Computed values

Formula	System	Functional	Remark	Segregation energy from the ninth to the fourth atomic layer (under a dimer row), negative if favourable [eV]
clean Si(001)-2×1	neutral S atom on Si's site, 2.36 nm² cell	r2SCAN+rVV10	this method missed its lab check; includes a rearrangement of the surface; the reference's carrier lies at the surface, so it depends on that one's depth	-1.85